Au1 Ni3 Sn2 (P6₃/mmc); r²SCAN; total energy with respect to the P6/mmm configuration with 67% unlike-atom pairs: -55.60 meV atom⁻¹
B6 Lu2 Mg1 (P6/mmm), P6/mmm order with 33% unlike pairs; r2SCAN+SOC (remark: doubtful: it includes the strain energy of another functional's geometry); total energy with respect to the P6/mmm configuration with 67% unlike-atom pairs: 7.475 meV atom⁻¹